Relaxed structures from a DFT study of these cases:
- an O vacancy with added 2 F near the interface of amorphous ZrO2 on amorphous Al2O3
- an O vacancy near the interface of amorphous ZrO2 on amorphous Al2O3

They can include metastable forms and reference structures, such as a clean host or a free molecule. Learned potentials proposed many of the starting structures, and made any amorphous part.

A periodic cell (Al52F2O157Zr40, charge +2), relaxed in r2SCAN:
251
Lattice="11 0 0 0 11 0 0 0 23.5601" pbc="T T T"
Al 3.336 7.087 0.037
O 0.712 4.466 0.131
Zr 0.046 6.51 0.158
Zr 1.127 9.414 0.347
Zr 4.617 2.22 0.412
O 9.612 3.082 0.505
O 3.765 5.357 0.521
O 7.121 7.209 0.513
O 2.322 0.104 0.577
Zr 8.128 1.8 0.793
Zr 4.519 9.951 1.019
O 10.143 8.24 1.067
Zr 8.085 8.843 1.065
O 1.711 7.511 1.314
O 4.414 7.73 1.373
O 8.623 10.937 1.451
O 7.486 4.929 1.558
O 0.834 1.871 1.661
O 6.356 9.762 1.722
Zr 5.394 5.717 1.83
O 4.397 1.019 1.984
O 5.03 3.622 1.996
Zr 0.023 3.737 2.149
O 10.266 5.832 2.127
O 0.814 9.738 2.395
O 7.032 1.641 2.62
Zr 2.071 0.509 2.746
O 3.402 9.812 2.728
O 1.671 4.28 2.976
Zr 3.028 7.85 3.131
Zr 10.737 7.949 3.06
O 8.572 8.927 3.129
O 3.99 6.095 3.315
O 6.71 6.682 3.336
Zr 7.531 10.797 3.328
Zr 8.328 5.321 3.355
Zr 5.173 2.327 3.582
O 9.518 3.554 3.586
O 1.406 6.947 3.914
O 3.282 1.504 4.088
O 6.988 3.959 4.233
O 9.432 6.919 4.394
O 6.174 9.683 4.449
O 0.95 0.702 4.457
O 9.013 0.671 4.458
Zr 2.636 4.971 4.562
O 4.368 3.83 4.653
Zr 7.474 7.943 4.871
O 0.044 8.877 4.939
Zr 8.362 2.543 5.103
O 6.429 1.571 5.225
O 3.48 8.446 5.253
O 1.726 3.362 5.544
Zr 10.5 10.688 5.545
O 7.469 6.056 5.765
O 8.693 9.375 5.787
Zr 2.325 1.428 5.939
Zr 5.784 4.769 5.907
O 4.119 5.96 6.04
Zr 4.897 9.688 6.101
O 1.482 5.841 6.247
Zr 10.737 7.111 6.165
O 4.173 0.585 6.324
O 9.996 5.152 6.274
O 10.146 2.255 6.372
O 6.48 8.432 6.653
O 7.583 3.488 6.766
O 1.333 10.868 6.788
Zr 2.96 7.349 6.944
Zr 0.496 3.98 7.028
O 4.803 3.376 7.197
Zr 5.827 1.597 7.39
O 1.072 8.145 7.404
O 7.872 0.886 7.541
Zr 8.362 5.279 7.624
Zr 7.851 9.761 7.591
O 9.968 10.527 7.611
O 9.395 7.27 7.758
O 1.529 2.395 7.933
O 6.301 5.442 7.943
O 3.795 8.942 7.887
O 5.87 10.512 7.884
Zr 9.581 1.667 8.314
O 9.884 3.784 8.504
Zr 0.764 9.917 8.511
F 0.894 5.474 8.655
O 3.461 6.158 8.746
O 4.017 1.149 8.942
Zr 5.098 4.295 9.045
O 6.233 2.574 9.21
O 8.382 9.295 9.496
Zr 4.333 10.183 9.519
O 0.029 0.775 9.573
O 3.172 3.788 9.725
O 8.514 5.646 9.661
Zr 2.244 1.856 9.799
O 2.217 10.514 9.81
O 4.337 6.145 9.895
Zr 9.485 7.466 9.982
O 0.159 8.689 10.075
O 8.953 2.174 10.194
Zr 2.117 5.447 10.307
O 5.696 8.589 10.296
O 5.937 0.066 10.581
O 0.878 3.824 10.695
Zr 9.588 4.118 10.672
O 2.456 7.445 10.802
Zr 5.636 1.97 11.112
O 5.554 4.087 11.12
O 10.639 6.118 11.17
Zr 7.318 9.705 11.224
Zr 10.194 0.941 11.528
O 3.711 1.722 11.472
Zr 4.478 7.643 11.509
O 3.69 9.506 11.54
O 8.467 7.927 11.65
Zr 1.575 9.101 11.699
O 1.3 1.497 11.785
O 8.229 0.368 11.996
O 8.217 4.494 12.175
O 10.21 2.832 12.301
Al 6.498 4.873 12.316
O 6.159 6.61 12.291
O 10.913 10.145 12.34
Al 0.921 3.28 12.408
F 3.143 5.707 12.391
Al 2.745 1.293 12.931
O 6.461 2.126 12.954
Al 10.781 6.332 12.953
Al 7.57 7.39 13.155
O 1.139 7.507 13.179
O 6.874 9.127 13.159
O 0.706 4.853 13.308
O 2.083 10.489 13.44
Al 8.093 1.375 13.568
O 2.228 2.943 13.594
O 9.093 6.353 13.72
O 4.229 0.677 13.826
O 9.823 0.811 13.864
Al 2.645 6.592 13.92
O 3.687 8.138 13.862
O 6.589 4.645 14.075
Al 0.294 10.717 14.117
Al 8.377 4.585 14.176
Al 5.604 1.559 14.426
Al 3.601 10.051 14.4
O 8.627 2.856 14.488
O 7.004 0.482 14.741
O 4.333 5.868 14.651
Al 6.826 9.714 14.847
Al 1.513 4.079 14.916
O 6.776 7.327 14.91
O 0.841 1.216 15.118
Al 10.206 2.151 15.133
Al 4.937 7.521 15.149
Al 5.361 4.626 15.326
O 1.928 5.826 15.355
O 5.135 9.473 15.383
O 10.783 9.652 15.418
O 10.818 3.836 15.541
O 5.182 2.841 15.569
O 8.202 9.18 15.815
O 3.025 10.748 15.943
O 8.405 5.223 15.984
Al 8.196 7.305 16.097
O 2.385 3.178 16.215
Al 2.18 1.311 16.254
O 9.97 7.08 16.395
O 9.594 1.212 16.505
Al 10.21 5.188 16.647
Al 9.29 10.412 16.56
Al 0.037 8.457 16.701
O 4.319 7.383 16.809
O 5.818 4.904 17.071
Al 2.205 6.231 17.082
Al 4.309 10.281 17.178
Al 5.46 2.403 17.331
O 5.237 0.733 17.368
O 1.607 7.915 17.358
O 7.201 2.841 17.539
Al 7.609 4.649 17.514
O 0.666 5.498 17.601
O 7.346 7.154 17.679
Al 8.463 1.644 17.754
O 10.312 9.68 17.831
O 7.985 10.96 17.811
O 2.458 1.513 17.959
Al 2.506 3.357 18.004
Al 5.599 7.614 17.985
O 9.524 4.345 18.115
O 3.162 5.174 18.136
O 5.535 9.344 18.181
O 2.96 10.049 18.403
O 4.375 3.148 18.603
Al 4.883 4.97 18.657
Al 2.11 8.645 18.896
Al 6.891 10.193 18.912
O 1.122 3.517 19.155
O 9.087 2.031 19.325
Al 0.099 5.023 19.26
O 7.565 5.098 19.261
O 5.3 6.585 19.362
Al 10.662 10.354 19.429
Al 2.656 0.475 19.463
Al 7.987 6.929 19.462
O 9.718 6.807 19.676
O 7.651 8.807 19.718
O 0.829 0.598 19.756
Al 8.764 3.809 19.775
O 0.651 8.961 19.852
O 1.093 6.202 20.207
O 3.025 7.886 20.168
O 6.667 0.395 20.272
Al 0.96 2.27 20.395
O 2.715 1.968 20.487
O 5.311 4.418 20.462
Al 3.942 3.185 20.582
Al 10.986 7.525 20.613
O 9.415 10.761 20.577
Al 8.226 1.252 20.718
O 10.207 4.203 20.743
O 3.726 10.6 20.763
Al 2.672 6.273 21.002
O 7.795 3.013 21.063
Al 5.705 6.062 21.174
O 7.263 6.922 21.205
O 2.95 4.493 21.349
Al 5.25 0.26 21.438
Al 7.235 8.663 21.428
Al 3.949 8.848 21.375
O 5.032 2.2 21.601
O 5.646 9.332 21.716
Al 6.337 3.446 21.841
O 4.311 6.926 21.932
O 0.41 2.368 22.099
O 0.078 8.045 22.321
Al 9.512 10.606 22.322
O 8.436 0.979 22.497
Al 10.332 3.82 22.537
O 6.347 5.049 22.61
O 8.402 9.26 22.615
O 1.952 6.322 22.677
O 9.422 5.488 22.935
O 3.099 8.889 23.037
Al 2.475 4.504 23.116
O 0.05 10.92 23.081
O 5.101 0.33 23.217
O 2.729 2.73 23.444
Al 1.25 1.486 23.482
O 6.561 2.684 23.502
Al 7.748 5.677 23.479

A periodic cell (Al52F2O157Zr40, charge +2), relaxed in r2SCAN:
251
Lattice="11 0 0 0 11 0 0 0 23.5601" pbc="T T T"
O 0.749 4.466 0.107
Zr 0.086 6.491 0.209
Zr 1.131 9.423 0.346
Zr 4.641 2.22 0.417
O 2.354 0.1 0.533
O 9.637 3.089 0.507
O 3.913 5.31 0.469
O 7.084 7.145 0.549
Zr 8.139 1.802 0.778
O 10.041 8.19 1.044
Zr 8.038 8.818 1.013
Zr 4.488 9.976 0.986
O 4.411 7.709 1.394
O 8.582 10.913 1.414
O 0.831 1.849 1.618
O 7.537 4.868 1.565
O 1.502 7.549 1.624
O 6.312 9.723 1.716
Zr 5.481 5.638 1.839
O 4.404 0.981 1.981
O 5.059 3.575 2.028
Zr 0.017 3.708 2.137
O 10.284 5.743 2.119
O 0.671 9.887 2.304
O 7.046 1.627 2.607
Zr 2.031 0.525 2.726
O 3.318 9.782 2.677
O 1.767 4.189 2.838
Zr 10.678 8.016 3.009
Zr 3.118 7.826 3.116
O 8.546 8.911 3.108
O 4.042 6.037 3.292
O 6.714 6.609 3.322
Zr 7.485 10.76 3.28
Zr 8.37 5.255 3.392
Zr 5.191 2.244 3.6
O 9.553 3.495 3.62
O 1.419 6.762 3.922
O 3.249 1.529 4.072
O 7.006 3.904 4.245
O 9.442 6.888 4.314
Zr 2.735 4.801 4.427
O 6.18 9.63 4.448
O 8.944 0.525 4.505
O 0.934 0.748 4.461
O 4.418 3.752 4.679
Zr 7.431 7.883 4.808
O 0.125 8.91 4.811
Zr 8.335 2.452 5.119
O 6.412 1.511 5.214
O 3.43 8.333 5.167
O 1.366 6.392 5.335
O 1.663 3.418 5.521
Zr 10.534 10.709 5.541
O 7.536 5.993 5.726
Zr 5.816 4.715 5.947
O 8.862 9.029 5.865
Zr 2.323 1.414 5.966
O 4.09 5.874 6.075
Zr 4.85 9.553 6.122
O 4.154 0.463 6.255
Zr 10.35 7.423 6.259
O 10.1 2.143 6.361
O 10.135 5.391 6.471
O 6.463 8.332 6.59
O 7.674 3.453 6.768
O 1.327 10.845 6.779
Zr 2.818 7.203 6.896
Zr 0.491 3.944 7.08
O 4.851 3.285 7.193
Zr 5.765 1.453 7.45
O 0.909 8.136 7.376
O 7.798 0.757 7.554
O 9.93 10.478 7.568
Zr 8.37 5.242 7.679
O 1.889 5.416 7.708
Zr 7.858 9.566 7.657
O 3.714 8.759 7.825
O 1.547 2.331 7.859
O 6.298 5.359 7.91
O 9.011 7.437 7.88
O 5.829 10.34 7.887
Zr 9.477 1.62 8.326
O 9.895 3.735 8.479
Zr 0.703 9.904 8.553
O 3.992 0.998 8.82
Zr 5.047 4.247 9.066
F 0.018 6.137 9.111
O 6.194 2.457 9.235
O 10.984 0.758 9.532
O 4.085 6.064 9.517
Zr 4.311 10.036 9.515
O 3.137 3.674 9.6
O 8.387 9.406 9.579
Zr 2.305 1.779 9.737
O 8.397 5.573 9.684
Zr 1.97 5.477 9.77
O 2.209 10.456 9.798
Zr 9.44 7.423 10.053
O 0.067 8.734 10.113
O 8.929 2.186 10.204
O 5.727 8.489 10.155
O 0.816 4.022 10.645
O 2.208 7.27 10.611
O 5.795 10.976 10.634
Zr 9.564 4.184 10.729
O 5.527 4.056 11.116
Zr 4.452 7.278 11.099
Zr 5.71 1.913 11.157
Zr 7.254 9.692 11.264
O 3.762 1.677 11.41
O 10.283 6.128 11.424
O 3.634 9.147 11.412
Zr 10.187 0.976 11.524
O 1.336 1.591 11.678
O 8.318 7.917 11.662
Zr 1.535 8.967 11.685
O 8.162 0.416 11.992
O 10.264 2.868 12.286
Al 0.975 3.387 12.331
O 8.169 4.467 12.255
O 6.075 6.566 12.268
O 10.949 10.196 12.312
Al 6.446 4.83 12.359
F 3.252 5.947 12.462
Al 2.758 1.318 12.879
O 6.459 2.178 13.014
Al 10.711 6.347 13.092
Al 7.448 7.395 13.178
O 1.09 7.532 13.192
O 6.842 9.156 13.212
O 0.697 4.883 13.349
O 2.112 10.539 13.393
O 2.252 2.981 13.545
Al 8.085 1.384 13.593
O 4.248 0.689 13.802
O 9.826 0.83 13.84
O 8.987 6.412 13.844
Al 2.644 6.68 13.974
O 6.532 4.647 14.128
Al 0.322 10.743 14.086
Al 8.322 4.592 14.215
O 3.529 8.246 14.172
Al 3.572 10.085 14.446
Al 5.597 1.569 14.456
O 8.633 2.868 14.505
O 4.303 5.896 14.749
O 7.003 0.499 14.78
Al 1.508 4.121 14.893
O 6.701 7.36 14.95
Al 6.819 9.721 14.896
O 0.857 1.254 15.086
Al 10.224 2.179 15.114
Al 4.867 7.564 15.235
Al 5.313 4.628 15.384
O 1.888 5.871 15.375
O 10.813 9.678 15.402
O 5.146 9.542 15.498
O 5.176 2.811 15.65
O 10.829 3.853 15.571
O 8.225 9.177 15.82
O 8.4 5.22 16.017
Al 8.213 7.28 16.04
O 3.07 10.86 15.972
Al 2.177 1.38 16.243
O 2.39 3.233 16.205
O 9.993 7.082 16.387
O 9.63 1.231 16.492
Al 9.309 10.428 16.547
Al 10.234 5.203 16.672
Al 0.049 8.471 16.684
O 4.28 7.377 16.901
O 5.809 4.909 17.113
Al 2.23 6.272 17.09
Al 4.337 10.302 17.195
Al 5.486 2.393 17.408
O 1.607 7.946 17.374
O 5.302 0.714 17.592
O 7.224 2.87 17.597
Al 7.601 4.7 17.553
O 0.682 5.54 17.645
Al 8.509 1.679 17.746
O 7.373 7.128 17.666
O 10.328 9.69 17.821
O 8.01 10.998 17.792
O 2.444 1.562 17.957
Al 2.489 3.402 18.003
Al 5.627 7.605 17.999
O 9.539 4.38 18.148
O 3.15 5.193 18.169
O 5.521 9.322 18.208
O 2.965 10.075 18.408
O 4.358 3.163 18.628
Al 4.864 4.981 18.671
Al 2.119 8.671 18.903
Al 6.849 10.268 18.851
O 1.12 3.549 19.175
O 9.147 2.034 19.326
Al 0.099 5.059 19.291
O 7.587 5.132 19.312
Al 2.657 0.508 19.446
O 5.321 6.582 19.373
Al 8.033 6.978 19.442
Al 10.667 10.359 19.417
O 7.659 8.865 19.65
O 0.831 0.608 19.741
O 9.757 6.843 19.693
Al 8.775 3.813 19.776
O 0.664 8.979 19.876
O 3.018 7.897 20.192
O 6.688 0.404 20.284
O 1.086 6.195 20.319
Al 0.947 2.277 20.38
O 2.704 1.981 20.502
O 5.312 4.417 20.47
Al 3.932 3.198 20.586
O 9.431 10.757 20.581
Al 8.256 1.249 20.699
Al 0.008 7.553 20.657
O 10.202 4.212 20.763
O 3.727 10.626 20.771
O 7.788 2.989 21.027
Al 2.688 6.286 21.036
Al 5.802 6.058 21.119
O 7.307 6.992 21.178
Al 7.245 8.73 21.35
Al 3.964 8.887 21.348
Al 5.262 0.286 21.428
O 2.955 4.514 21.379
O 5.024 2.21 21.61
O 5.653 9.357 21.707
Al 6.347 3.444 21.815
O 4.4 6.923 21.884
O 0.419 2.364 22.093
Al 9.521 10.61 22.323
O 0.148 8.053 22.377
O 8.47 1 22.49
Al 10.366 3.827 22.533
O 6.453 5.051 22.552
O 8.392 9.27 22.592
O 2.057 6.375 22.803
O 9.471 5.508 22.953
Al 2.522 4.505 23.144
O 3.157 8.855 23.061
O 0.073 10.907 23.062
O 5.14 0.342 23.216
Al 1.279 1.482 23.447
O 2.754 2.73 23.458
O 6.576 2.696 23.493
Al 7.8 5.652 23.498
Al 3.587 7.046 23.496

A periodic cell (Al52F2O157Zr40, charge +2), relaxed in r2SCAN:
251
Lattice="11 0 0 0 11 0 0 0 23.5601" pbc="T T T"
Al 3.311 7.079 0.048
O 0.727 4.446 0.112
Zr 0.058 6.493 0.139
Zr 1.149 9.403 0.324
Zr 4.622 2.198 0.397
O 7.133 7.25 0.448
O 2.345 0.104 0.537
O 9.625 3.073 0.483
O 3.749 5.344 0.51
Zr 8.145 1.796 0.778
Zr 4.551 9.939 0.994
O 10.138 8.177 1.097
Zr 8.114 8.837 1.137
O 1.715 7.516 1.262
O 4.452 7.708 1.346
O 7.518 4.953 1.487
O 8.637 10.939 1.454
O 0.82 1.834 1.621
O 6.366 9.766 1.742
Zr 5.418 5.693 1.764
O 4.471 1.002 1.972
O 5.051 3.606 1.955
Zr 0.02 3.707 2.132
O 10.347 5.777 2.102
O 0.788 9.752 2.343
O 7.101 1.708 2.601
O 3.387 9.805 2.647
Zr 2.04 0.475 2.696
Zr 10.88 7.858 3.042
O 1.655 4.123 3.058
Zr 3.205 7.823 3.161
O 8.566 8.997 3.198
Zr 8.323 5.312 3.297
O 4.089 6.008 3.279
O 6.774 6.722 3.264
Zr 7.536 10.851 3.338
Zr 5.196 2.341 3.547
O 9.509 3.522 3.546
O 1.583 6.873 3.768
O 3.248 1.509 4.011
O 6.982 4.011 4.219
O 9.44 6.886 4.306
O 0.958 0.681 4.454
O 6.235 9.7 4.463
O 9.015 0.569 4.595
Zr 2.605 4.968 4.57
O 4.351 3.78 4.653
Zr 7.46 7.957 4.84
O 0.177 8.807 4.863
O 6.501 1.516 5.104
Zr 8.373 2.554 5.095
O 3.563 8.496 5.142
Zr 10.594 10.585 5.542
O 1.843 3.401 5.809
O 7.334 6.139 5.815
Zr 2.399 1.441 5.857
Zr 5.684 4.812 5.909
O 3.998 5.99 5.926
O 8.933 9.014 5.967
O 1.222 5.934 6.095
Zr 4.899 9.714 6.099
O 4.26 0.655 6.215
Zr 10.413 7.232 6.238
O 10.08 2.431 6.321
O 9.771 5.231 6.305
O 7.39 3.462 6.724
O 6.509 8.56 6.672
O 1.338 10.956 6.822
Zr 2.74 7.335 6.86
Zr 0.318 4.112 7.006
O 4.763 3.382 7.203
Zr 5.951 1.709 7.275
O 0.864 8.217 7.405
O 7.964 0.943 7.516
Zr 7.893 9.839 7.614
O 10.014 10.547 7.627
Zr 8.196 5.279 7.716
O 3.65 9.031 7.805
O 9.183 7.226 7.914
O 5.835 10.63 7.882
O 6.154 5.439 7.985
O 0.885 2.518 8.21
Zr 9.793 1.691 8.319
O 2.908 6.124 8.339
O 9.601 3.844 8.498
Zr 0.854 9.917 8.563
O 3.377 0.969 8.748
F 0.476 5.537 8.688
Zr 5.014 4.26 9.14
O 5.999 2.422 9.235
Zr 4.233 10.285 9.361
O 8.194 9.313 9.526
O 3.083 3.726 9.582
O 0.09 0.624 9.694
Zr 2.042 2.002 9.845
O 8.33 5.632 9.788
Zr 2.146 5.575 10.04
Zr 9.33 7.447 10.025
O 0.003 8.68 10.068
O 2.225 10.071 10.141
O 9.07 2.141 10.187
O 4.302 5.861 10.352
O 5.903 0.044 10.473
O 5.523 8.586 10.534
O 0.871 3.955 10.727
Zr 9.584 4.178 10.677
O 2.365 7.395 10.995
O 5.701 3.932 11.167
Zr 5.697 1.882 11.283
O 10.457 6.17 11.261
O 4.418 9.252 11.299
Zr 7.288 9.81 11.321
O 3.731 1.621 11.422
Zr 10.139 1.012 11.596
Zr 4.39 7.191 11.699
O 8.363 8.002 11.693
Zr 1.282 9.009 11.694
O 1.265 1.566 11.809
O 8.074 0.537 12.024
O 10.216 2.886 12.331
O 8.271 4.447 12.267
Al 0.913 3.392 12.423
Al 6.564 4.803 12.36
O 6.213 6.538 12.355
O 10.729 10.127 12.389
F 3.045 5.69 12.644
Al 2.731 1.335 12.911
Al 10.678 6.329 13.026
O 6.319 2.073 13.196
Al 7.536 7.425 13.216
O 6.86 9.167 13.222
O 0.984 7.529 13.321
O 2.051 10.434 13.289
O 0.616 4.882 13.406
O 2.229 3.001 13.579
Al 7.981 1.403 13.693
O 9.014 6.399 13.792
O 4.115 0.675 13.92
O 9.761 0.832 13.877
O 3.58 8.157 13.89
Al 2.485 6.662 14.023
O 6.603 4.685 14.121
Al 0.235 10.712 14.111
Al 8.372 4.591 14.232
Al 3.481 10.021 14.384
O 8.599 2.865 14.575
O 4.33 5.949 14.746
Al 5.486 1.423 14.765
O 7.016 0.424 14.864
Al 1.497 4.066 14.943
Al 6.814 9.665 14.926
O 6.733 7.399 14.975
O 0.843 1.206 15.053
Al 10.194 2.154 15.142
Al 4.886 7.57 15.226
Al 5.37 4.7 15.352
O 1.907 5.797 15.436
O 5.072 9.479 15.382
O 10.767 9.664 15.436
O 5.127 2.972 15.583
O 10.806 3.817 15.591
O 8.217 9.159 15.87
O 2.852 10.6 15.937
O 8.392 5.241 16.028
Al 8.199 7.294 16.132
Al 2.159 1.252 16.239
O 2.344 3.125 16.226
O 9.982 7.065 16.412
O 9.627 1.206 16.532
Al 9.288 10.413 16.576
Al 10.198 5.174 16.679
Al 0.03 8.454 16.709
O 5.11 0.813 16.764
O 4.327 7.49 16.906
O 5.84 4.938 17.112
Al 2.16 6.203 17.149
Al 4.296 10.241 17.069
Al 5.423 2.442 17.279
O 1.599 7.902 17.366
Al 7.608 4.618 17.542
O 7.169 2.806 17.558
O 0.634 5.482 17.652
O 7.364 7.198 17.727
Al 8.482 1.655 17.766
O 10.302 9.666 17.846
O 7.984 10.976 17.834
O 2.49 1.458 17.946
Al 2.513 3.306 18.002
Al 5.636 7.699 18.048
O 9.494 4.291 18.112
O 3.17 5.149 18.15
O 5.601 9.469 18.152
O 3.033 10.034 18.398
O 4.381 3.108 18.594
Al 4.897 4.995 18.667
Al 2.149 8.643 18.881
Al 6.989 10.155 18.983
O 1.126 3.484 19.147
O 9.101 2.022 19.344
Al 0.115 4.997 19.299
O 7.576 5.091 19.283
O 5.333 6.615 19.391
Al 10.675 10.331 19.437
Al 2.668 0.443 19.467
Al 8.001 6.904 19.496
O 0.844 0.573 19.748
O 9.732 6.794 19.693
Al 8.771 3.798 19.788
O 7.649 8.756 19.799
O 0.687 8.95 19.841
O 1.112 6.192 20.206
O 3.048 7.871 20.154
O 6.676 0.4 20.264
Al 0.971 2.241 20.387
O 5.31 4.417 20.438
O 2.727 1.949 20.47
Al 3.949 3.173 20.571
Al 0.01 7.521 20.611
O 9.411 10.729 20.567
Al 8.239 1.249 20.729
O 10.219 4.195 20.739
O 3.739 10.582 20.764
Al 2.69 6.263 20.999
O 7.803 3.013 21.072
Al 5.699 6.048 21.184
O 2.958 4.478 21.332
O 7.295 6.86 21.267
Al 5.263 0.244 21.43
Al 3.962 8.826 21.378
Al 7.245 8.602 21.526
O 5.041 2.19 21.578
O 5.658 9.309 21.72
Al 6.339 3.43 21.847
O 4.312 6.913 21.933
O 0.414 2.355 22.078
O 0.081 8.051 22.313
Al 9.519 10.582 22.322
O 8.452 0.962 22.485
Al 10.345 3.811 22.532
O 6.305 5.03 22.626
O 1.952 6.306 22.655
O 8.42 9.251 22.662
O 9.435 5.479 22.904
O 3.114 8.876 23.023
O 0.067 10.907 23.048
Al 2.48 4.486 23.098
O 5.126 0.32 23.196
O 2.735 2.714 23.423
Al 7.75 5.724 23.394
Al 1.254 1.466 23.451
O 6.565 2.659 23.486
